Calculated properties

* CaZn2N2 in P-3m1, no. 164, (01-11)-oriented surface, N termination above CaZn2, from the bulk band edges: DFT-HSE06 VBM depth below vacuum 3.27 eV